DFT results

ωB97M-V//r2SCAN+rVV10 run on otherwise H-saturated Si(001)(2×1), reaction Ge2H6(g) → Ge2H5* + H* (dissociative adsorption) at the two atoms of one dimer (bare Ge and bare Ge), slab model with a 2.36 nm² lateral cell (remark: r2SCAN+rVV10 missed its lab check on barriers) finished: ΔE‡ (from the adsorbed state) = 0.73 eV, transition-state energy relative to the separated reactants = 0.10 eV, activation energy of the reverse reaction = 2.39 eV, Ea,overall (largest energy increase from any state to a later one) = 0.73 eV
r²SCAN run on a-In–Ga–Zn–O with cation ratio In:Ga:Zn = 4:2:3, In atom (bonded to 5 O and 1 H; to 5 O without the defect; 1.87 Å from the defect) at interstitial H (charge -1; as H on metal; nearest metals Zn at 1.8 Å, In at 1.9 Å, Zn at 3.0 Å, Zn at 3.1 Å and In at 3.2 Å) (remark: such values missed their lab check, which had only other elements; a learned potential made the glass; usually not the lowest form at this charge) finished: ¹¹⁵In nuclear quadrupole coupling constant (C_Q) = 113 MHz, quadrupolar asymmetry parameter ηQ = 0.72
r2SCAN+rVV10//rev-vdW-DF2 run on CO2* → CO* + O* on Ru(10-15) precovered with 8.9 O/nm², slab area 1.35 × 10⁻¹⁴ cm² per cell (remark: not checked against measurements; the layer rearranges into a higher form than its reference, and a lower one may exist; the search may have missed a lower arrangement of the layer) finished: ΔE_rxn (species adsorbed separately) = 0.13 eV
HSE06 run on V_O defect in amorphous Ga-Zn oxide, Ga/Zn = 1/2, average of 7 sites, O surrounded by 1 Ga + 2 Zn (remark: a learned potential made the glass; not checked against measurements; the RPA puts such levels lower in energy) finished: (0/2+) defect level below the bottom of the conduction band = 0.35 eV, E_CBM − ε(+2/0), with any energy-lowering hop made in each charge state = 0.11 eV